{"formula": "Al5Ru", "sg": "P2/m", "xc": "r²SCAN", "density of states within about 0.2 eV of the Fermi level [states/eV per atom]": 0.380}
{"formula": "Sn2Si3Ge3", "sg": "Pm", "xc": "r²SCAN", "volume [Å³/atom]": 24.4}
{"formula": "HgCdMg2S2Se2", "sg": "Pmm2", "case": "+3% biaxial strain in the (010) plane", "xc": "PBEsol", "energy relative to the unstrained cell [meV/atom]": 11.67, "mean in-plane stress, positive in tension [GPa]": 2.462}
{"formula": "AlRuW2", "sg": "I4/mmm", "xc": "PBEsol", "volume [Å³/atom]": 14.7}